triclinic ZrTeSe (P1), P1 ordered phase, 58% dissimilar pairs by HSE06 (remark: doubtful: it includes the strain energy of another functional's geometry) → formation energy from the elements -1.2 eV/atom
trigonal Y4AgLi3Se8 (P-3m1) by r2SCAN → mean atomic volume 24 Å^3/atom